Compound	Symmetry	Method	Result
InNiPdMn	F4̄3m	revPBE	electronic DOS in a window of about ±0.2 eV centered on the Fermi energy 0.564 states/eV per atom; ⟨vF⟩ 5.766 10⁵ m/s; spin polarization near EF -28.60 %; highest spin moment of any atom 3.739 Bohr magnetons
SnAuCu₂	Fm3̄m	DFT-PBEsol	electronic DOS in a window of about ±0.2 eV centered on the Fermi energy 0.256 states/eV per atom; ⟨vF⟩ 11.03 10⁵ m/s